First-principles data

According to r2SCAN+rVV10, PrPt2B2C (space group I4/mmm) has a density ρ of 11.81 g cm⁻³, a formation energy ΔE<sub>cp</sub> relative to the most competing phases of 2 meV atom⁻¹ and a density of states at the Fermi energy of 0.34 per eV per atom.
According to r²SCAN, Li4BaCd (space group P-3m1) has a density ρ of 2.66 g cm⁻³, a formation energy ΔE<sub>cp</sub> relative to the most competing phases of 32 meV atom⁻¹, an energy of cohesion of 1.66 eV atom⁻¹ and a density of states at the Fermi energy of 0.66 per eV per atom.
At the r2SCAN+rVV10 level, NaCdBr<sub>3</sub> (space group R3c) shows a density ρ of 4.42 g cm⁻³, a formation energy ΔE<sub>cp</sub> relative to the most competing phases of 40 meV atom⁻¹ and an energy of cohesion of 2.69 eV atom⁻¹.
At the r²SCAN level, LaCI (space group C2/m) shows a density ρ of 5.19 g cm⁻³, an energy of cohesion of 5.37 eV atom⁻¹ and a density of states at the Fermi energy of 0.32 per eV per atom.
At the r²SCAN level, LiHf2TiN4 (space group I-4m2) shows a density ρ of 9.22 g cm⁻³, an energy of cohesion of 6.52 eV atom⁻¹ and a density of states at the Fermi energy of 0.16 per eV per atom.
According to rev-vdW-DF2, Cs<sub>2</sub>NaAlP<sub>2</sub> (space group Ibam) has a density ρ of 3.66 g cm⁻³ and a formation energy ΔE<sub>cp</sub> relative to the most competing phases of -78 meV atom⁻¹.
At the r²SCAN level, ScOCl (space group Pmmn) shows a density ρ of 2.78 g cm⁻³, a formation energy ΔE<sub>cp</sub> relative to the most competing phases of -42 meV atom⁻¹ and an energy of cohesion of 5.99 eV atom⁻¹.
At the r2SCAN+D4 level, Ti<sub>5</sub>Te<sub>2</sub> (space group I4/mmm) shows a density ρ of 5.64 g cm⁻³ and a density of states at the Fermi energy of 0.619 per eV per atom.
According to r²SCAN, ordered Mg<sub>0.5</sub>Zn<sub>0.5</sub> (space group Pm-3m) has a density ρ of 4.29 g cm⁻³, a formation energy ΔE<sub>cp</sub> relative to the most competing phases of 55 meV atom⁻¹, an energy of cohesion of 1.66 eV atom⁻¹ and a density of states at the Fermi energy of 0.29 per eV per atom.
At the PBEsol level, InWO<sub>3</sub> (space group Pm-3m) shows a density ρ of 9.26 g cm⁻³ and a density of states at the Fermi energy of 0.22 per eV per atom.
According to r2SCAN+rVV10, Cs<sub>2</sub>PtAu (space group P-3m1) has a density ρ of 7.48 g cm⁻³, a formation energy ΔE<sub>cp</sub> relative to the most competing phases of 41 meV atom⁻¹, an energy of cohesion of 3.08 eV atom⁻¹ and a density of states at the Fermi energy of 0.09 per eV per atom.
According to r²SCAN, KPd2P2 (space group P4/mmm) has a density ρ of 4.91 g cm⁻³, an energy of cohesion of 3.65 eV atom⁻¹ and a density of states at the Fermi energy of 0.675 per eV per atom.